{"compound": "a-InGaO (In:Ga = 2:1)", "system": "In atom (bonded to 5 O; to 6 O without the defect; 3.33 Å from the defect) at an O vacancy (charge +2; the missing O was bonded to 3 In; nearest metals In at 1.8 Å, In at 2.1 Å, In at 2.5 Å, In at 3.3 Å and Ga at 3.3 Å)", "method": "DFT (r2SCAN)", "remark": "such values missed their lab check, which had only other elements; a learned potential made the glass; includes a lasting rearrangement of the glass", "¹¹⁵In C_Q [MHz]": -177, "asymmetry parameter of the nuclear quadrupole interaction": 0.61}
{"compound": "In2O3 in the amorphous state", "system": "In atom (bonded to 5 O at 2.06 to 2.21 Å), quenched sample no. 7, free of defects", "method": "LAK on r²SCAN geometries", "remark": "such values missed their lab check, which had only other elements; a learned potential made the glass", "¹¹⁵In C_Q [MHz]": -186}
{"compound": "a-InZnO (In:Zn = 1:1)", "system": "In atom (neighbours O at 2.04, 2.08, 2.09 and 2.16 Å; nearest metal Zn at 3.06 Å; 2.76 Å from the defect) at interstitial H (charge +1; as a hydroxyl; nearest metals In at 2.6 Å, In at 2.6 Å, In at 2.8 Å, Zn at 2.9 Å and Zn at 3.1 Å)", "method": "HSE06 on r²SCAN geometries", "remark": "such values missed their lab check, which had only other elements; a learned potential made the glass", "¹¹⁵In C_Q [MHz]": -277, "asymmetry parameter of the nuclear quadrupole interaction": 0.88}
{"compound": "amorphous In-Ga oxide (In:Ga = 1:1)", "system": "In atom (bonded to 6 O; 3.44 Å from the defect) at an O vacancy with one H 3.0 Å away (charge +1; as H on metal; the missing O was bonded to 2 In and 2 Ga; the metals nearest to the vacant site are In at 2.2 Å, Ga at 2.4 Å, Ga at 2.4 Å, In at 2.8 Å and Ga at 3.4 Å)", "method": "LAK on r²SCAN geometries", "remark": "such values missed their lab check, which had only other elements; a learned potential made the glass", "¹¹⁵In C_Q [MHz]": 178}
{"compound": "In-Ga-Zn oxide (amorphous, 3:2:1 metal atomic ratio)", "system": "In atom (bonded to 5 O at 2.06 to 2.47 Å), quenched sample no. 8, free of defects", "method": "LAK on r²SCAN geometries", "remark": "such values missed their lab check, which had only other elements; a learned potential made the glass", "¹¹⁵In C_Q [MHz]": -125}
{"compound": "a-InGaO (In:Ga = 3:1)", "system": "In atom (bonded to 5 O; 2.90 Å from the defect) at interstitial H (charge +1; as a hydroxyl; nearest metals In at 2.4 Å, In at 2.4 Å, In at 2.8 Å, In at 2.9 Å and In at 2.9 Å)", "method": "DFT (r2SCAN)", "remark": "such values missed their lab check, which had only other elements; a learned potential made the glass", "¹¹⁵In C_Q [MHz]": -97, "asymmetry parameter of the nuclear quadrupole interaction": 0.81}
{"compound": "a-InZnO (In:Zn = 2:1)", "system": "In atom (neighbours O at 2.05, 2.09, 2.18, 2.29 and 2.34 Å; nearest metal In at 3.20 Å; 2.47 Å from the defect) at an O vacancy (charge +2; the missing O was bonded to 4 In and 1 Zn; nearest metals In at 2.3 Å, In at 2.3 Å, Zn at 2.4 Å, In at 2.4 Å and In at 2.5 Å)", "method": "HSE06 on r²SCAN geometries", "remark": "such values missed their lab check, which had only other elements; a learned potential made the glass", "¹¹⁵In C_Q [MHz]": -312, "asymmetry parameter of the nuclear quadrupole interaction": 0.65}
{"compound": "In-Ga-Zn oxide (amorphous, 10:1:1 metal atomic ratio)", "system": "In atom (bonded to 6 O; 3.67 Å from the defect) at interstitial H (charge -1; as a hydroxyl; nearest metals In at 2.6 Å, In at 2.6 Å, In at 2.8 Å, In at 2.9 Å and Zn at 2.9 Å)", "method": "LAK on r²SCAN geometries", "remark": "such values missed their lab check, which had only other elements; a learned potential made the glass; metals trap two of the electrons, and in HSE06 such forms are almost never as stable as charge +1; includes a lasting rearrangement of the glass; the sign means little, as η is near 1", "¹¹⁵In C_Q [MHz]": -113}
{"compound": "In-Ga-Zn oxide (amorphous, 2:3:1 metal atomic ratio)", "system": "In atom (bonded to 6 O; 2.61 Å from the defect) at interstitial H (charge -1; as a hydroxyl; nearest metals Ga at 2.5 Å, In at 2.6 Å, In at 2.7 Å, In at 3.0 Å and In at 3.2 Å)", "method": "LAK on r²SCAN geometries", "remark": "such values missed their lab check, which had only other elements; a learned potential made the glass; it may ionize in a larger cell; metals trap two of the electrons, and in HSE06 such forms are almost never as stable as charge +1", "¹¹⁵In C_Q [MHz]": -111}